Computed values

[DFT (PBEsol)] LuFeNO (space group P4/mmm), (110) surface, 6.9 Å film: surface energy σ = 0.9 J m-2